Task: estimate the GGA-PBEsol result for trigonal TiVCSn (space group P3m1).
Answer: density of states within about 0.2 eV of the Fermi level 0.888 states/eV per atom and mean Fermi velocity 1.844 10⁵ m/s

Q: What does revPBE give for hexagonal La2MoN2O2 (space group P-6m2) (at 20 GPa) (remark: doubtful)?
A: The density of states within about 0.2 eV of the Fermi level is 0.262 states/eV per atom, the spin polarisation near the Fermi level is -36.07 % and the largest spin moment on one atom is 0.875 μB.

Task: estimate the revTPSS result for cubic ordered FeHg0.5Cd0.5 (space group Fm-3m) (remark: not the ground state).
Answer: density of states within about 0.2 eV of the Fermi level 1.534 states/eV per atom, mean Fermi velocity 1.960 10⁵ m/s and largest spin moment on one atom 2.830 μB

Q: What does revTPSS give for tetragonal TaVRu2 (space group P4/mmm) (-1.5% (001) biaxial strain)?
A: The density of states within about 0.2 eV of the Fermi level is 0.841 states/eV per atom and the mean Fermi velocity is 3.933 10⁵ m/s.